Simulation summary

PET-OMat-S (machine-learned potential) gives SmFeSn (P4/nmm) a lowest optical phonon frequency at Γ (imaginary shown as negative) of -51.37 cm-1.